Calculated properties

crystal, symmetry, system, theory, remark, result
monoclinic AgCaLaTe₃, P2₁/m, "calcium on the lanthanum site (Ca_La), under the most favorable growth conditions for the defect", r²SCAN+rVV10 with HSE06 band edges, -, defect formation energy at mid-gap 0.37 eV
tetragonal HfO₄Si, I4₁/amd, hydrogen at an interstitial site paired with hydrogen at an interstitial site (Hᵢ–Hᵢ), r²SCAN, -, E(2+/0) - E_VBM 2.93 eV; E(0/2−) - E_VBM 4.63 eV
Sr3Ta6Si4O26, P-62m, "F on O's site, site 3f at 0.78 0 0", HSE06, further charges may be stable, E(+/0) - E_VBM 4.71 eV; E_CBM - E(+/0) 0.00 eV
Ca5Si2N6, C2/m, "Li on Ca's site, site 4h at 0 0.24 0.5", r²SCAN with HSE06 band edges, further charges may be stable, E(0/−) - E_VBM 0.55 eV; E_CBM - E(0/−) 3.17 eV